[r2SCAN] amorphous InGaZnO4 with a low mass density of 4.75 g cm⁻³, In atom (bonded to 5 O; 2.76 Å from the defect) at interstitial H (charge +1; as a hydroxyl; nearest metals In at 2.6 Å, In at 2.6 Å, Zn at 2.8 Å, In at 2.8 Å and Zn at 3.0 Å) (remark: such values missed their lab check, which had only other elements; a learned potential made the glass): quadrupole coupling C_Q of ¹¹⁵In = -143 MHz, field-gradient asymmetry η = 0.83